Simulation summary

[DFT (PBEsol)] Ba2SrIn3Sn3H3 in R3: volume = 24.9 Å³ per atom
[DFT (PBEsol)] zinc-blende MgSe in F-43m: volume = 26.1 Å³ per atom